Simulation summary

With HSE06+D3, we obtain for dysprosium sesquiselenide (#62) a ΔH_f of -2.23 eV/atom. In the lab, Dy2Se3 (phase not stated) shows a formation enthalpy of -964 kJ/mol (direct synthesis calorimetry). Calculations on the magnesium nickel oxide Mg2Ni3O8 (#166) with r²SCAN+U yield a ΔH_f of -1.49 eV/atom. Calculations on the lithium lanthanum titanium oxide LiLaTiO4 (#129) with HSE06 yield a ΔH_f of -3.18 eV/atom. Calculations on double perovskite Ca2FeMoO6 with r2SCAN yield a ΔH_f of -2.58 eV/atom. Calculations on CaGdPt4 (F-43m) with r2SCAN yield a ΔH_f of -1.09 eV/atom. Calculations on the samarium ruthenium silicide SmRu2Si2 (#139) with r2SCAN yield a ΔH_f of -0.96 eV/atom. Calculations on IrB (P-6m2) with r2SCAN yield a ΔH_f of -0.21 eV/atom. With r2SCAN, we obtain for the strontium rhodium arsenide SrRh3As2 (#12) a ΔH_f of -0.78 eV/atom. Calculations on Ca2LaIr intermetallic (#63) with vdW-DF-cx yield a ΔH_f of -0.37 eV/atom. With r2SCAN, we obtain for the magnesium hafnium oxide MgHf4O9 (#12) a ΔH_f of -3.61 eV/atom. With HSE06, we obtain for the yttrium aluminum nitride YAlN2 (#26) a ΔH_f of -1.43 eV/atom. Calculations on Zr2CSb (P63/mmc) with r2SCAN yield a ΔH_f of -0.91 eV/atom. Calculations on KInCr2O8 (C2/m) with r2SCAN yield a ΔH_f of -1.93 eV/atom. Calculations on CuIn2PS2 (#119) with rev-vdW-DF2 yield a ΔH_f of -0.40 eV/atom. With r2SCAN, we obtain for Ti5GeSb2 (#140) a ΔH_f of -0.66 eV/atom. Calculations on the calcium manganese oxide CaMn2O4 (#14) with r²SCAN+U yield a ΔH_f of -2.40 eV/atom. Calculations on the yttrium palladium aluminum silicide Y3PdAl3Si2 (#189) with r2SCAN yield a ΔH_f of -0.85 eV/atom. With r²SCAN+D4, we obtain for dimercury difluoride (#139) a ΔH_f of -1.37 eV/atom. Experiment gives it a formation enthalpy of -485.34 kJ/mol for Hg2F2 (298 K). Calculations on Sc5Ge2Bi2 (#64) with r2SCAN yield a ΔH_f of -0.90 eV/atom. With r2SCAN, we obtain for the nickel platinum silicide NiPtSi2 (#26) a ΔH_f of -0.58 eV/atom. With PBEsol, we obtain for WGeAs (C2/m) a ΔH_f of -0.09 eV/atom. With r2SCAN, we obtain for Sr2CoScAsO3 (P4/nmm) a ΔH_f of -2.56 eV/atom. Calculations on the calcium silver sulfide CaAg2S2 (#164) with r²SCAN+rVV10 yield a ΔH_f of -1.04 eV/atom. With HSE06, we obtain for AgGaAl2As2Te2 (#115) a ΔH_f of -0.48 eV/atom. With r2SCAN, we obtain for the dysprosium platinum silicide DyPt2Si (#62) a ΔH_f of -1.26 eV/atom. Calculations on Ga3BN4 (#8) with r²SCANh yield a ΔH_f of -0.58 eV/atom. With r²SCAN+rVV10, we obtain for ZnInAsSe (#160) a ΔH_f of -0.55 eV/atom. With r²SCAN+rVV10, we obtain for the potassium titanium selenide KTi4Se8 (#166) a ΔH_f of -1.36 eV/atom. With vdW-DF-cx, we obtain for GeSb4Se7 (#164) a ΔH_f of -0.26 eV/atom. Calculations on the lithium palladium hydride Li2PdH2 (#139) with r2SCAN yield a ΔH_f of -0.47 eV/atom. With r2SCAN, we obtain for the indium niobium oxide InNb3O9 (#4) a ΔH_f of -2.66 eV/atom. With r2SCAN, we obtain for Cu2CdGeSe3S (#8) a ΔH_f of -0.44 eV/atom.